Calculated properties

Compound	System	Theory	Remark	Result
N-decorated V_O near the interface between the (001) face of monoclinic HfO$_{2}$ and amorphous SiO$_{2}$	d = 0.5 Å from interface 2 into m-HfO$_{2}$	r²SCAN	one site in one model; includes a wider rearrangement of the stack; not checked against measurements	binding energy (positive if bound) relative to a free N atom (charge +2 before and after) 1.36 eV; binding energy (positive if bound) relative to a free N atom (charge +1 before and after) 3.56 eV; binding energy (positive if bound) relative to a free N atom (Fermi level at the VBM of monoclinic HfO2) 1.36 eV; binding energy (positive if bound) relative to a free N atom (Fermi level at mid-gap of monoclinic HfO2) 6.38 eV
an O vacancy with added N near the interface of amorphous Al2O3 on monolayer WSe2	1.7 Å into the amorphous Al2O3 from interface 1	HISS	one site in one model; a lower structure may be missing; not checked against measurements	binding energy (positive if bound) relative to a free N atom (Fermi level at the VBM of monolayer WSe2) 4.14 eV